First-principles data

dissociation of adsorbed AlCl₃ into adsorbed AlCl₂ and Cl on the I-covered, Al-terminated Al₃Ta(110) surface (5.7 I nm⁻²), 1.4 nm² cell by harmonic transition-state theory on r2SCAN+rVV10//rev-vdW-DF2 (remark: the same calculation in rev-vdW-DF2 missed its lab check on clean surfaces' barriers; any barrier to entering the layer is left out; may be too fast, as any rise to the separated fragments isn't counted) → log10(reaction probability per collision from the gas) at 300 °C, site blocking by the layer ignored -0.2
reaction SiIOC(CH₃)(CHC(CH₃)(O))* → acac* + SiI* on Sc/Si-terminated ScSi(010) (axes c < a < b), acac: acetylacetonate by rev-vdW-DF2 (remark: not checked against measurements) → reaction energy with each species adsorbed separately -0.74 eV
near-interface Si dangling bond (back bonds to two Si, one O) with S added, HfO₂/SiO₂ on Si(001), 0.6 Å into the Si from interface 1, the upper (001) face of Si against SiO2 by r2SCAN (remark: one site in one model; the site was built around H, so may be tight; a lower structure may be missing; not checked against measurements) → E_bind of S (isolated-atom reference, positive = stable against loss of the atom), same charge -1 with and without the atom 4.57 eV, binding energy relative to an isolated S atom with the Fermi level at Si midgap (positive = bound) 3.88 eV, binding energy Eb with respect to a free S atom (EF at the Si CBM, Eb > 0 if bound) 4.26 eV
SiO2 on 4H-SiC(1-100), Si atom (bonded to 3 O at 1.65 to 1.72 Å; 1.5 Å from the defect's centre; 5.5 Å into the amorphous SiO2 from the interface) at an O vacancy (charge 0; 4.6 Å into the amorphous SiO2 from the interface) in a stack by r2SCAN ΔSCF on HSE06 geometries (remark: atoms' shifts narrowly missed their lab check; one small model of the interface; the frozen core made Si's shifts 12% too large in test molecules) → Si 2p chemical shift relative to the same atom in the absence of the defect -1.01 eV
the reaction TaCp2* + H* → Ta(Cp)* + CpH* on N-terminated ε-TaN(10-11) by RPBE//rev-vdW-DF2 (remark: the barrier may be far too high, as the path may not begin at the reactant's lowest pose) → Ea relative to separately adsorbed reactants 3.34 eV
HfZrO4 (Pc), N on O's site next to N on O's site, polar orthorhombic phase, Hf and Zr in alternate (001) planes, charge +3, at a 3-fold site of O and a 4-fold site of O, C1 symmetry by HSE06 at r2SCAN's lattice → bond length r(N–N) in the defect center 1.161 Å
the reaction MoN(PF3)* → MoN* + PF3* on Mo/N-terminated β-Mo2N(001) by harmonic transition-state theory on rev-vdW-DF2 (remark: this method missed its lab check on barriers; a ligand is bound by another atom than usual; no saddle was found on the path) → log₁₀ of the forward rate constant kf (s⁻¹) at 200 °C 9.1, log₁₀ of the forward rate constant kf (s⁻¹) at 300 °C 10.0, log₁₀ of the forward rate constant kf (s⁻¹) at 400 °C 10.6
Ruddlesden-Popper Sr₅Ti₄O₁₃ with 2 Sr replaced by Ca per 2 formula units, lowest arrangement found, stress-free, space group Cc by DD-PBE0 on r2SCAN+rVV10 geometries (remark: not checked against measurements) → theoretical bandgap 3.38 eV
cyclo[C(CO)CHCHCHCH] adsorbed on Ir(100) by rev-vdW-DF2 → shortest C–Ir bond length between adsorbate and surface 2.00 Å, d_O–C of the adsorbed species 1.20 Å, longest intra-adsorbate C-C bond length 1.49 Å
short-circuited capacitor of tetragonal P4mm PbZr₀.₅Ti₀.₅O₃(001) with Co-terminated CoAl(001) electrodes, 16 cation planes thick, ending in (Zr,Ti)O2 below and PbO above, ordered alloy, CsCl-type CoAl strained to fit the film, abrupt single-domain model, polarized toward the top interface, planes counted from the interface that the polarization points away from by r2SCAN+rVV10 (remark: not checked against measurements) → Fermi-level density of states of cation layer 7 3.4e-06 per eV per cation, Fermi-level density of states of cation layer 8 3.3e-06 per eV per cation, Fermi-level density of states of cation layer 9 2.4e-06 per eV per cation, Fermi-level density of states of cation layer 10 3.5e-05 per eV per cation, Fermi-level density of states of cation layer 11 5.9e-05 per eV per cation, Fermi-level density of states of cation layer 12 0.00047 per eV per cation
Ca- and Nb-codoped o-ZrO₂ (Pca2₁), Ca at 6.25% and Nb at 12.5% of the cation sublattice, stress-free, one quasi-random Zr26Nb4Ca2O64 cell, uniform polarization reversal with oxygen crossing the cation planes, through Pbcm by PBEsol (remark: the same calculation in r2SCAN+rVV10 missed its lab check; real films switch at far lower fields) → Ec,int from the path's maximum slope, forward direction 14.4 MV/cm, ideal coercive field from the steepest point of the switching energy profile, backward 17.8 MV/cm
amorphous In-Ga-Zn oxide (In:Ga:Zn = 5:1:3), O atom (bonded to 3 In and 1 Zn; 1.73 Å from the defect) at interstitial H (charge -1; as a hydroxyl; nearest metals In at 2.5 Å, In at 2.5 Å, Zn at 2.5 Å, In at 2.6 Å and In at 2.7 Å) by LAK on r2SCAN geometries (remark: such values missed their lab check; a learned potential made the glass; it may ionize in a larger cell; metals trap two of the electrons, and in HSE06 such forms are almost never as stable as charge +1; includes a lasting rearrangement of the glass) → ¹⁷O quadrupole coupling constant (C_Q) 3.05 MHz
180° domain wall on the (110) plane of Pca2_1 Hf₀.₅Zr₀.₅O₂, with the tetragonal pattern kept and the polar layers in register, cations ordered in planes that alternate along c by HSE06 on r2SCAN+rVV10 geometries (remark: not checked against measurements) → theoretical bandgap (with the walls, on the supercell's k-mesh) 5.48 eV, ΔEv (relative to single domain) 0.15 eV, change in conduction band minimum from the single-domain value 0.00 eV
reaction of HF with TiF₃–OTi(OH)₃ (model compound for TiO₂) that cleaves the Ti–O linkage in aqueous solution, 3 further explicit waters, etchant at 1 mol/L, a path on which the metal first binds the new group by r2SCAN-D4/SMD//B3LYP-D4 (remark: this method missed its lab check; includes the metal's uptake of water; the metal may hold too few waters; forms with a further bridge, which can be much lower, were left out) → G(reactant complex) − G(separated reactants) at 25 °C -40.3 kJ/mol, G_rel of the Ti–F bond-forming, H-transfer transition state TS1 (25 °C, zero at separated reactants) -12.0 kJ/mol, ΔG(INT1) at 25 °C relative to separated reactants (scissile bond intact, incoming non-water ligand coordinated to the metal) -75.7 kJ/mol, G_rel of the 2nd TS (H transfer, 25 °C, reference: reactants at infinite separation) -40.5 kJ/mol, relative Gibbs energy ΔG of INT2 (bond uncleaved, incoming non-water group bound to the metal, 25 °C, separated reactants as zero) -46.0 kJ/mol, Gibbs energy ΔG of the Ti–O bond-breaking transition state TS3 at 25 °C referenced to infinitely separated reactants -23.0 kJ/mol
baddeleyite (zirconium(IV) oxide), La(Zr)-N(O) complex, charge -1, spin 1/2, on the O site with 4 Zr at a mean 2.21 Å, about C1 symmetry, nucleus: Zr with 6 O at 2.06 to 2.26 Å and 1 N at 2.28 Å, 2.28 Å from the atom with the most spin by HSE06 (remark: this charge is never the stable one; the isotropic part lacks core polarization) → b(⁹¹Zr) (axial hf coupling, A∥ = a + 2b) 0.76 MHz
reaction Mo(CH2CHCH2)Cp(CO)2* + H* → MoCp(CO)2* + CH3CHCH2* on Mo(321) by harmonic transition-state theory on RPBE//rev-vdW-DF2 (remark: the saddle is only one stage's, and another may be higher; the barrier may be far too high, as the path may not begin at the reactant's lowest pose; DFT didn't follow the whole path) → log₁₀(k_−1/s⁻¹), reverse step, per site with θ = 1 for each reacting adsorbate, T = 300 °C -2.1